{"compound": "Ge6Si5C3", "space_group": "Cm, no. 8", "method": "AM05", "D(E) averaged from about 0.4 eV below to about 0.4 eV above EF [states/eV per atom]": 0.069}
{"compound": "Ta5Nb3N6", "space_group": "C2/m", "method": "r²SCAN+SOC", "D(E) averaged from about 0.4 eV below to about 0.4 eV above EF [states/eV per atom]": 0.329}